Simulation summary

compound, symmetry, case, functional, result
Cu4Ga3IrTe8, P-4, "(110) surface, slab: large", r2SCAN, meta-GGA (r2SCAN) adsorption energy for *H -0.61 eV; meta-GGA (r2SCAN) adsorption energy for *S -0.65 eV; difference in adsorption energies (H minus S) at the r²SCAN level 0.03 eV
NiAuPb3, P21/m, "(001) surface, slab: large", r2SCAN, meta-GGA (r2SCAN) adsorption energy for *H 0.21 eV; energy of adsorption of CO (r²SCAN meta-GGA) -0.35 eV; ΔE(H*) − ΔE(CO*) computed with r2SCAN 0.56 eV
hexagonal Ga2W10C9, "P-6m2, No. 187", "(0001) slab, slab: large", r2SCAN, meta-GGA (r2SCAN) adsorption energy for *H -0.75 eV
rhombohedral Al10Zn6B, "R3m, No. 160", "(0001) slab, slab: large", r2SCAN, meta-GGA (r2SCAN) adsorption energy for *H -0.21 eV; meta-GGA (r2SCAN) adsorption energy for *N -2.01 eV; difference in adsorption energies (H minus N) at the r²SCAN level 1.80 eV
D019 SnNi3, -, "(10-10) slab, slab: large", r2SCAN, meta-GGA (r2SCAN) adsorption energy for *H -0.65 eV; meta-GGA (r2SCAN) adsorption energy for *S -1.70 eV; difference in adsorption energies (H minus S) at the r²SCAN level 1.05 eV
AlW2O6, P42/mnm, "(110) surface, slab: large", r2SCAN, meta-GGA (r2SCAN) adsorption energy for *H -0.13 eV
rhombohedral TiHfC2, "R-3m, No. 166", (10-14) slab, r2SCAN, meta-GGA (r2SCAN) adsorption energy for *H -0.63 eV; energy of adsorption of NH2 (r²SCAN meta-GGA) 0.00 eV; ΔE(H*) − ΔE(NH2*) computed with r2SCAN -0.63 eV
cubic triiron tetraselenide, "Fd-3m, No. 227", "(111) slab, slab: large", r2SCAN, meta-GGA (r2SCAN) adsorption energy for *H 0.74 eV
ScNi3Cu2, P213, (111) surface, r2SCAN, meta-GGA (r2SCAN) adsorption energy for *H -0.77 eV; meta-GGA (r2SCAN) adsorption energy for *N -0.79 eV; difference in adsorption energies (H minus N) at the r²SCAN level 0.02 eV
monoclinic NiCo3Ge4, "Pm, No. 6", "(011) slab, slab: large", r2SCAN, meta-GGA (r2SCAN) adsorption energy for *H -0.39 eV; meta-GGA (r2SCAN) adsorption energy for *S -1.31 eV; difference in adsorption energies (H minus S) at the r²SCAN level 0.92 eV
SrNi, P63/mmc, "(0001) surface, slab: large", r2SCAN, meta-GGA (r2SCAN) adsorption energy for *H -0.61 eV; energy of adsorption of CO (r²SCAN meta-GGA) -0.87 eV; ΔE(H*) − ΔE(CO*) computed with r2SCAN 0.26 eV
In32GeBi30Te, P-43m, (110) surface, r2SCAN, meta-GGA (r2SCAN) adsorption energy for *H 0.59 eV; meta-GGA (r2SCAN) adsorption energy for *Cl -0.80 eV; difference in adsorption energies (H minus Cl) at the r²SCAN level 1.39 eV
monoclinic Ti5Mn2Mg3N10, "P21/m, No. 11", (100) slab, r2SCAN, meta-GGA (r2SCAN) adsorption energy for *H -0.03 eV; energy of adsorption of OH (r²SCAN meta-GGA) -0.02 eV; ΔE(H*) − ΔE(OH*) computed with r2SCAN -0.01 eV
triclinic Zr6Ge2Si9P, "P-1, No. 2", "(001) slab, slab: large", r2SCAN, meta-GGA (r2SCAN) adsorption energy for *H -0.56 eV; meta-GGA (r2SCAN) adsorption energy for *S -1.18 eV; difference in adsorption energies (H minus S) at the r²SCAN level 0.62 eV
tetragonal In6CuNi2, "I4/mmm, No. 139", "(103) slab, slab: large", r2SCAN, meta-GGA (r2SCAN) adsorption energy for *H -0.24 eV; energy of adsorption of CO (r²SCAN meta-GGA) -1.36 eV; ΔE(H*) − ΔE(CO*) computed with r2SCAN 1.13 eV
tetragonal Ga2ZnHf, "P4/mmm, No. 123", "(111) slab, slab: large", r2SCAN, meta-GGA (r2SCAN) adsorption energy for *H -0.45 eV
cubic nickel, "Fm-3m, No. 225", (111) slab, r2SCAN, meta-GGA (r2SCAN) adsorption energy for *H -0.51 eV; meta-GGA (r2SCAN) adsorption energy for *S -1.92 eV; difference in adsorption energies (H minus S) at the r²SCAN level 1.41 eV
tetragonal Sn2In2Cu, "P4bm, No. 100", "(001) slab, slab: large", r2SCAN, meta-GGA (r2SCAN) adsorption energy for *H 0.44 eV
MgZr2Ta3C6, C2/m, (131) surface, r2SCAN, meta-GGA (r2SCAN) adsorption energy for *H -0.53 eV; meta-GGA (r2SCAN) adsorption energy for *S -1.42 eV; difference in adsorption energies (H minus S) at the r²SCAN level 0.90 eV
orthorhombic CuAsTe, "Pnma, No. 62", "(010) slab, slab: large", r2SCAN, meta-GGA (r2SCAN) adsorption energy for *H -0.28 eV
L10 CdPt, -, "(101) slab, slab: large", r2SCAN, meta-GGA (r2SCAN) adsorption energy for *H -0.55 eV; meta-GGA (r2SCAN) adsorption energy for *S -1.23 eV; difference in adsorption energies (H minus S) at the r²SCAN level 0.68 eV
trigonal IrLa2I2, "P-3m1, No. 164", "(0001) slab, slab: large", r2SCAN, meta-GGA (r2SCAN) adsorption energy for *H -0.42 eV; energy of adsorption of CO (r²SCAN meta-GGA) -0.02 eV; ΔE(H*) − ΔE(CO*) computed with r2SCAN -0.40 eV
CoRhGe2, P21/m, "(011) surface, slab: large", r2SCAN, meta-GGA (r2SCAN) adsorption energy for *H -0.31 eV; meta-GGA (r2SCAN) adsorption energy for *S -1.02 eV; difference in adsorption energies (H minus S) at the r²SCAN level 0.71 eV
tetragonal VCoSr2AsO3, "P4/nmm, No. 129", "(001) slab, slab: large", r2SCAN, meta-GGA (r2SCAN) adsorption energy for *H 0.47 eV
monoclinic ZnNi3B2, "C2/m, No. 12", "(001) slab, slab: large", r2SCAN, meta-GGA (r2SCAN) adsorption energy for *H -0.23 eV; energy of adsorption of CH3 (r²SCAN meta-GGA) 0.45 eV; ΔE(H*) − ΔE(CH3*) computed with r2SCAN -0.67 eV
monoclinic Pd7CuS8, "Pm, No. 6", (10-1) slab, r2SCAN, meta-GGA (r2SCAN) adsorption energy for *H -0.25 eV
rhombohedral Pd3Se8, "R-3, No. 148", "(10-11) slab, slab: large", r2SCAN, meta-GGA (r2SCAN) adsorption energy for *H -0.05 eV; energy of adsorption of OOH (r²SCAN meta-GGA) 4.25 eV; ΔE(H*) − ΔE(OOH*) computed with r2SCAN -4.29 eV
hexagonal MoNaN2, "P63/mmc, No. 194", "(11-28) slab, slab: large", r2SCAN, meta-GGA (r2SCAN) adsorption energy for *H -1.00 eV; energy of adsorption of OH (r²SCAN meta-GGA) -0.69 eV; ΔE(H*) − ΔE(OH*) computed with r2SCAN -0.30 eV
orthorhombic Zn4Ru3Ni9Ba7KGeAs15, "Pmm2, No. 25", (001) slab, r2SCAN, meta-GGA (r2SCAN) adsorption energy for *H 0.21 eV
orthorhombic GaYC, "Cmcm, No. 63", "(001) slab, slab: large", r2SCAN, meta-GGA (r2SCAN) adsorption energy for *H -0.79 eV
tetragonal SnGa2Ir2, "P-4c2, No. 116", "(102) slab, slab: large", r2SCAN, meta-GGA (r2SCAN) adsorption energy for *H -0.63 eV
rhombohedral CuPt2Li6, "R-3m, No. 166", (11-20) slab, r2SCAN, meta-GGA (r2SCAN) adsorption energy for *H -0.57 eV; energy of adsorption of CO (r²SCAN meta-GGA) -1.82 eV; ΔE(H*) − ΔE(CO*) computed with r2SCAN 1.26 eV